Computed values

PbZrO3 (space group Pbam), Y on Pb's site, on the 4h site with 8 O neighbours at a mean 2.73 Å; r2SCAN; d_NN(Y–O) at q = +1: 2.34 Å; magnitude of the Y displacement from its lattice site for defect charge +1: 0.13 Å; d_NN(Y–O) at q = -1: 2.25 Å; magnitude of the Y displacement from its lattice site for defect charge -1: 0.13 Å
HfO2 (space group Pca21), Y on Hf's site; r2SCAN; d_NN(Y–O) at q = +1: 2.11 Å; magnitude of the Y displacement from its lattice site for defect charge +1: 0.25 Å; d_NN(Y–O) at q = 0: 2.15 Å; magnitude of the Y displacement from its lattice site for defect charge 0: 0.05 Å